Computed values

Within PBEsol ΔSCF on r2SCAN+rVV10 geometries, an F atom (bonded to C, and to Zr of the surface; one of 2 alike) of intact adsorbed octafluorocyclobutane on clean m-ZrO2(-111) (coverage 0.75 × 10¹⁴ cm⁻²) (remark: its lab check passed, but had no case like this) is found to have a F 1s core ionization energy (relative to the vacuum level of the surface with no adsorbate, calibrated using one experimental peak) of 694.01 eV.
A complex of a carbon-for-nitrogen substitution and an aluminum-for-silicon substitution (C(N)–Al(Si)) in sinoite (Si2N2O) (q = 0) was studied in r2SCAN, where its net atomic charge from Bader analysis for one N atom 3.7 Å from the center of the defect equals -2.25 e and its net atomic charge from Bader analysis for one N atom 3.8 Å from the center of the defect equals -2.30 e.
monoclinic ZrO2, space group P21/c, with Sn substituted on 6.25% of the cation sublattice (ε_xx = ε_yy = 0% referred to the polar phase's (111) plane, this phase's own lowest-energy orientation, one SQS realization, Zr30Sn2O64) was studied in r2SCAN+rVV10 (remark: not checked against measurements; the monoclinic phase is strongly distorted), where its shortest pseudocubic lattice parameter equals 5.086 Å, its middle pseudocubic lattice parameter equals 5.192 Å and its longest pseudocubic lattice constant equals 5.410 Å.
(Y, Al) co-substituted perovskite BaTiO3 (3 Y on Ba sites and 3 Al on Ti sites per 8 formula units) (single SQS, zero stress, space group P1) was studied in HSE06 on r2SCAN+rVV10 geometries (remark: not checked against measurements), where its calculated electronic band gap equals 3.68 eV.
the gas-phase ligand exchange Rh(C2H4)2(acac) + AlCl3 → Rh(C2H4)2Cl + Al(acac)Cl2 (acac: acetylacetonate) was studied in transition-state theory with Eckart tunneling on ωB97M-V//ωB97X-D3(BJ) (remark: not checked against measurements; overstated, as the saddle lies below the reactants; another path may be far faster), where its log10 k at 100 °C (high-pressure limit, k in cm³ molecule⁻¹ s⁻¹) equals -10.6, its log10 k at 200 °C (high-pressure limit, k in cm³ molecule⁻¹ s⁻¹) equals -11.6, its log10 k at 300 °C (high-pressure limit, k in cm³ molecule⁻¹ s⁻¹) equals -12.2 and its log10 k at 400 °C (high-pressure limit, k in cm³ molecule⁻¹ s⁻¹) equals -12.6.
O loss from MoOCl4* to give MoCl4* and O* on the Si-terminated (112) facet of tetragonal-phase MoSi2 already carrying 7.3 H adatoms per nm² (surface cell area 1.24 nm²) was studied in rev-vdW-DF2 (remark: this method missed its lab check on clean surfaces' barriers; the barrier may be too high, as the path starts above the reactants' lowest state; the surface itself rearranges; the layer rearranges into a higher form than its reference, and a lower one may exist; any barrier to entering the layer is left out), where its E_TS − E(gas-phase reactant) equals -1.16 eV.
Within PBEsol, the band of the O-H stretch of OH bonded to Ge (one mode per cell) at the reacting site before the step Ge-O-H* + Hf(NMe2)4 → Ge-O-Hf(NMe2)3* + HNMe2 (earlier: GeCl4 binds at O-H and loses Cl as HCl, then H2O replaces the grafted group's Cl with OH, releasing HCl (three times)) on α-cristobalite SiO2(101) with 4.9 single silanols per nm² (1.6 nm² cell) (remark: not checked against measurements) is found to have an I_IR per cell (E ⊥ surface) of 67 km/mol.
The mean spectrum of 8 random O atoms in In-Zn-O in the amorphous phase (In:Zn at. ratio 2:1) (defect-free quenched configuration #3, spectral broadening 1 eV, measured ZnO peak used as the energy calibration standard) was studied in r2SCAN with a full core hole (remark: such values missed their lab check; a learned potential made the glass), where its oxygen K-edge photoabsorption onset (defined by σ reaching 0.25 Mb) equals 531.60 eV, its E_centroid (O K-edge XAS, 528–548 eV) equals 538.41 eV and its O K-edge XAS peak position (only peak) equals 533.3 eV.